DFT results

According to DFT-r2SCAN, an ultrathin sheet of GeS (remark: doubtful) has a VBM depth below vacuum of 6.7 eV.